Simulation summary

Ge₂Ir₂Tb, film with its surfaces parallel to the (100) planes, about 8 Å thick / PBEsol / net magnetic moment μ: 1.18 μB per atom
Cl₆TaTl₂ (#164) / LDA / atomic volume: 23.8 Å^3/atom
ZrIrAs (P-62m), (10-10) surface, 17.0 Å film / HSE06 (remark: doubtful: it includes the strain energy of another functional's geometry) / specific surface energy: 1.84 J/m2
MgIn6Sn2 (P-3m1), (11-20) surface, 7.8 Å film / PBEsol / average nearest-neighbour interatomic distance: 3.127 Å / z_max − z_min of the slab's atomic positions: 5.404 Å / shortest interatomic distance d_min: 3.019 Å
Co₂GaGe₂(0001) surface (#164), 18.9 Å film / r2SCAN+rVV10 / DOS near EF (about ±0.2 eV): 0.381 states/eV per atom
LiS₂Sn (#166) / r2SCAN+D3(BJ)-ATM / DOS near EF (about ±0.2 eV): 0.340 states/eV per atom / average electron speed at the Fermi level: 5.074 10⁵ m/s
Au₂Ba₅O₈ (#139), V_O[0], 30-atom cell / mBEEF / theoretical maximum gap around the Fermi energy: 1.950 eV / theoretical electronic gap between occupied and empty levels: 1.950 eV
CuGa₂Hf₆ (#189), Ga_Hf[0] (14-fold site), 27-atom cell / PBEsol / DOS near EF (about ±0.4 eV): 0.851 states/eV per atom
Cu₃Ga₂Y (#194) / mBEEF / DOS near EF (about ±0.4 eV): 0.410 states/eV per atom
O₆Sr₂TiZr (#12), Rb_Sr, 1 in 6 / r2SCAN+D3(BJ) / substitutional energy: 5.17 eV
Al₂As₂InN(112̄0) surface (#156), 9.6 Å film / TASK / VBM depth below vacuum: 5.44 eV
Ba₂Ca₃Sr₂(100) surface (#2), 7.7 Å film / HSE06 / DOS near EF (about ±0.2 eV): 1.201 states/eV per atom
Au₃Cu₂Pd₂₂Y₉ (#1), middle pair / PBEsol (remark: doubtful: the reference from which the result counts may be unsound) / binding energy Eb of the defect pair (negative for attraction): 0.025 eV
BS2 (P21/c), Zn substituting for B (site 2 of 2), 1 in 8 / LDA (remark: doubtful: the moment doesn't fit the electron count, so bands are partly filled on this k-mesh) / M_tot per cell: 0.555 μB / highest spin magnetic moment among all atomic sites: 0.210 μB
CsSbSn (#12), V_Sb[0], 36-atom cell, from the pure elements / r2SCAN+SOC (remark: doubtful: it includes the strain energy of another functional's geometry) / E_f: 0.96 eV
CoCu₂(110) surface (#10), 8.5 Å film / r²SCAN / specific surface energy: 1.97 J/m2
Ta3Mn (Pm-3n), neutral Ta-on-Mn antisite, 32-atom cell / r²SCAN / avg. 1NN radial relaxation around the defect (+ outward, − inward): 0.060 Å / largest displacement of a host atom: 0.060 Å
CdSe₂Sn (#160) / SCAN0 / theoretical bandgap: 1.65 eV
Ru₆TaW (#123), Bᵢ[0], 32-atom cell, from the pure elements / r²SCAN / E_f: -1.26 eV
Ti3CoS6 (R-3), (11-20) surface, 5.7 Å film / PBEsol / WF: 5.29 eV
InNa₅O₄(100) surface (#59), 11.0 Å film / vdW-DF3-opt1 (remark: doubtful: it includes the strain energy of another functional's geometry) / specific surface energy: 0.94 J/m2
As₃Ca₂Pd₆ (#189) / PBEsol (remark: without LO-TO splitting) / highest Γ-point phonon frequency: 248 cm⁻¹
Au₅Ta (#38) / LDA / theoretical bandgap: 0.00 eV
AsGa₃NP (#156), V_Ga[0] (site 4 of 6), 36-atom cell, from the pure elements / optPBE-vdW (remark: doubtful: it includes the strain energy of another functional's geometry) / E_f: 2.44 eV
Ag₃Al₂NiTi₆ (#107) / r²SCAN / DOS near EF (about ±0.4 eV): 1.040 states/eV per atom
LaAu10Ag2 (P-1), neutral Ag vacancy (site 2 of 2), 26-atom cell / r²SCAN / DOS near EF (about ±0.4 eV): 0.273 states/eV per atom
Au3InSbBi (P21/m), (010) surface, 4.1 Å film / GAM (remark: doubtful: it includes the strain energy of another functional's geometry) / specific surface energy: 0.10 J/m2
SnPb2Mg2Se2Te3 (Imm2) / PBEsol / E_form: -0.60 eV atom⁻¹
Cr₄Mo₃(110) surface (#139), 8.4 Å film / LDA (remark: doubtful: it includes the strain energy of another functional's geometry) / specific surface energy: 3.36 J/m2
RhTi₃ (#63) / r²SCAN / DOS near EF (about ±0.4 eV): 0.913 states/eV per atom
Ge₃NiPdRu₂Si (#8) / HSE06 / theoretical bandgap: 0.00 eV
AgAlSTe (#24) / PET-OMat-S (machine-learned potential) / E_form: -0.53 eV atom⁻¹